First-principles data

reaction Ir(hfac)(CO)2* → Ir(CO)2* + hfac* on Ir(211) precovered with 2.2 B per nm², 1.82 nm² cell, hfac: hexafluoroacetylacetonate by rev-vdW-DF2 (remark: DFT didn't follow the whole path) => Ir-O distance in the transition state (breaking bond) 3.45 Å, magnitude of the transition state's imaginary frequency (rigid slab) 50 cm-1, net Bader charge on the adsorbate in the transition state -0.82 e, zero-point correction to the forward barrier -0.07 eV